DFT results

We ran RPBE ΔSCF on r²SCAN+rVV10 geometries on an F atom (in C4F6; bonded to C; F-C 1.34 Å; one of 2 alike) of reacted octafluorocyclobutane (split into C4F6 (on Ta) and 2 × F (on Ta)) on uncovered, distorted (100) face of TaN in its cubic phase (0.65 nm⁻² coverage) (remark: its lab check passed, but had no case like this; the thin slab distorts; the surface is metastable, as it has a lower form; the slab is probably too thin, so it may be 0.4 eV off; other products may be lower) and found that its Fermi-referenced F 1s XPS binding energy calibrated to a single measured peak is 688.63 eV.
We ran ωB97M-V/SMD//B3LYP-D4 on the second transition state in the aqueous cleavage of the Si-Si bond of SiF-Si under the dimer of a nine-atom cage cut from Si(100) and capped with H (a cluster model of silicon) by water (3 further explicit waters, in pure water, direct path with no adduct; at this point: 2 H transfers) and found that its IAO charge on the central Si atom is 1.16 e and its leaving Si atom charge (IAO) is -0.14 e.
We ran PBE0-D3(BJ) on gaseous Te(SMe)2 and found that its r(Te-S) between the central atom and the ligand is 2.368 Å, its intrinsic atomic orbital charge on the central Te is 0.28 e and its net atomic charge of the central tellurium atom by Bader partitioning is 0.52 e.
We ran transition-state theory on rev-vdW-DF2//r²SCAN+rVV10 on the reaction PhSH → SPh* + H* (by S-H scission, opening one of the surface's Si-O bonds; PhSH = benzenethiol) on amorphous SiO<sub>2</sub> with 4.1×10¹⁴ OH/cm² (lateral cell area 1.45 nm², under 10 Pa of gas) (remark: this method missed its lab check on sticking probabilities; one patch of a glass that a learned potential made; the product can fall back, so it assumes a further step that takes 1 s; the slab has a lower form; with estimated vibrations) and found that its log10 of the site-normalised net rate (s⁻¹) at 150 °C, parallel reactions not considered is -18.3, its log10 of the site-normalised net rate (s⁻¹) at 250 °C, parallel reactions not considered is -17.7, its log10 of the site-normalised net rate (s⁻¹) at 350 °C, parallel reactions not considered is -17.3 and its log10 of the site-normalised net rate (s⁻¹) at 450 °C, parallel reactions not considered is -17.1.